infinite-layer SrCuO<sub>2</sub> (P4/mmm), Al substituting for Cu (Al<sub>Cu</sub>), 12.5% Al | HISS | density of states within about 0.4 eV of the Fermi level: 0.122 states/eV per atom
TaW2MoAs6 (Cm), neutral W-on-As antisite (next to 1 Mo and 3 W), 30-atom cell | r2SCAN | density of states within about 0.4 eV of the Fermi level: 0.410 states/eV per atom
MnFeSi (P-62m), Al substituting for Fe (Al<sub>Fe</sub>), 16.7% Al | r2SCAN | density of states within about 0.4 eV of the Fermi level: 0.348 states/eV per atom | spin polarisation near the Fermi level: -44.20 % | net spin moment of the cell: 26.52 μB | largest spin moment on one atom: 3.191 μB
ordered W<sub>0.6875</sub>Mo<sub>0.3125</sub> (Pm), neutral Mo monovacancy (V<sub>Mo</sub>) (site 3 of 4), 32-atom cell | HISS | density of states within about 0.4 eV of the Fermi level: 0.337 states/eV per atom
SrIr<sub>5</sub>Zn<sub>7</sub> (C2) | rev-vdW-DF2 | density of states within about 0.4 eV of the Fermi level: 0.578 states/eV per atom
rock-salt vanadium mononitride | LDA | density of states within about 0.4 eV of the Fermi level: 0.826 states/eV per atom
TiGa<sub>6</sub> (P6<sub>3</sub>/mmc), Nb substituting for Ti (Nb<sub>Ti</sub>), 1 in 6 | r2SCAN | density of states within about 0.4 eV of the Fermi level: 0.383 states/eV per atom
Mg<sub>6</sub>ZnAl (C2/m), neutral Mg-on-Al antisite defect (Mg<sub>Al</sub>), 32-atom cell | mBEEF | density of states within about 0.4 eV of the Fermi level: 0.382 states/eV per atom
Ti2MoPt (P4/mmm) | r2SCAN | density of states within about 0.4 eV of the Fermi level: 0.658 states/eV per atom
phi-AgIn<sub>2</sub> (I4/mcm), Cd substituting for Ag (Cd<sub>Ag</sub>), 12.5% Cd | r2SCAN | density of states within about 0.4 eV of the Fermi level: 0.370 states/eV per atom
Pd5Ni (R32), Ag substituting for Pd (next to 3 Ni and 9 Pd), 1 in 20 | r2SCAN | density of states within about 0.4 eV of the Fermi level: 1.152 states/eV per atom | spin polarisation near the Fermi level: -40.00 % | net spin moment of the cell: 9.745 μB | largest spin moment on one atom: 1.258 μB
ZnAg<sub>4</sub> (Immm) | r2SCAN | density of states within about 0.4 eV of the Fermi level: 0.264 states/eV per atom